Simulation summary

| formula | symmetry | system | theory | remark | mean electron mass [electron masses] |
|---|---|---|---|---|---|
| strontium nitride fluoride (Sr₂NF) | R-3m, no. 166 | - | GLLB-SC | - | 0.41 |
| BaSrLaNbO₆ | Cm, no. 8 | - | r²SCAN | doubtful | 1.09 |
| Sr₂PBr | I4₁/amd, no. 141 | - | GLLB-SC | - | 0.45 |
| half-Heusler HfPtGe | - | - | LDA | - | 1.00 |
| KBaSb | F-43m, no. 216 | - | r²SCAN | doubtful | 0.25 |
| LiCuAl₂O₄ | R-3m, no. 166 | periodic 1/1 multilayer | WC | - | 0.53 |
| Zn2SnS4 | I-4 | - | PBEsol | - | 0.19 |
| Ba₃Hf₂SnO₉ | P-3m1, no. 164 | - | BLYP | - | 0.74 |